Formula  System  Method  Remark  ΔETS relative to the clean surface (gas-phase reference for both) [eV]
MoO2Cl2* → MoOCl2* + O* on Si-terminated tetragonal MoSi2(112) with 16.9 preadsorbed Si atoms/nm²  1.24 nm² cell  RPBE//rev-vdW-DF2  the layer has a lower arrangement that the search missed; the saddle has no imaginary mode on a rigid slab; the surface itself rearranges; counts from the reactant's rearranged layer; the top may be too high, as its layer is in a higher form than the reactant's; the clean surface was searched harder than the layer; the saddle is mainly another motion than the bond's breaking; further bonds break past the saddle  0.43
reaction Ru(PhEt)(chd)* → Ru(cyclo[CH2CHCHCHCHCH])(PhEt)* + H* on Ru(0001) precovered with 7.5 O per nm²  1.59 nm² cell, PhEt: ethylbenzene, chd: 1,3-cyclohexadiene  RPBE//rev-vdW-DF2  the top lies below the separated reactants or products  -0.20
the reaction Mo(N(CH3)2)4* + H* → Mo(N(CH3)2)3* + HN(CH3)2* on Mo(110) precovered with 4.6 H per nm²  1.75 nm² cell  r2SCAN+rVV10//rev-vdW-DF2  the same calculation in rev-vdW-DF2 missed its lab check on clean surfaces' barriers; the clean surface's cell may differ in width  0.03
reaction CH3OH* → CH3* + OH* on Ir(111) precovered with 1.9 (EtCp) per nm²  1.61 nm² cell  r2SCAN+rVV10//rev-vdW-DF2  the same calculation in rev-vdW-DF2 missed its lab check on clean surfaces' barriers; it binds differently on the clean surface; the clean surface's cell may differ in width  -0.13
HCOOH* dissociation to CHOH* + O* on CO/Rh(111) with 9.9 CO species/nm²  1.01 nm² cell  optB88-vdW//rev-vdW-DF2  the same calculation in rev-vdW-DF2 missed its lab check on clean surfaces' barriers; the barrier may be too high, as the path starts above the reactants' lowest state; the clean surface's value is doubtful  0.78